Computed values

Formula; Symmetry; Case; Method; Remark; Result
YLuS3; Cmcm; neutral He interstitial, 30-atom cell, from the pure elements; PET-MAD-S 1.6+D3(BJ) (machine-learned potential); -; formation energy E_f 1.42 eV
HfZrTiPtS8; P2/m, monoclinic; -; r2SCAN+D3(BJ); -; "strong-absorption onset (α = 10 μm⁻¹) 1.312 eV; 589 nm reflectivity 37.30 %; optical constant n at 589 nm 3.994; optical constant k at λ = 589 nm 0.735; optical constant n at 193 nm 2.016; optical constant k at λ = 193 nm 1.593"
Rh-Pt-Pd compound RhPt8Pd2; C2/m, monoclinic; (100)-oriented surface, film 13.6 angstroms in thickness; HSE06 hybrid DFT; -; DOS near EF (about ±0.2 eV) 1.057 states/eV per atom
ordered Be2Hf0.25Zr0.75; Fmmm, orthorhombic; -; r2SCAN meta-GGA; -; average distance between Zr and its 12 nearest neighbours 2.730 Å
Sc-Ni-Pt-Au compound ScNiPt3Au; R3m, rhombohedral; -; r2SCAN meta-GGA; -; Debye temperature derived from elastic moduli 299.2 K
Ta-W-Ru compound Ta3WRu2; P4/mmm, tetragonal; neutral Ru vacancy, 24-atom supercell, referenced to the pure elements; GGA-PBEsol; -; formation energy E_f 2.19 eV
ordered BaSe0.5Te0.5(11-20); R-3m, rhombohedral; film 19.0 angstroms in thickness; r2SCAN+SOC; doubtful: it includes the strain energy of another functional's geometry; specific surface energy 0.60 J/m^2
ordered Sc0.625Al0.375N; P2/m, monoclinic; P on the N site (site 2 of 4), 1 of 16 replaced; SOGGA; doubtful: it includes the strain energy of another functional's geometry; substitution energy 4.49 eV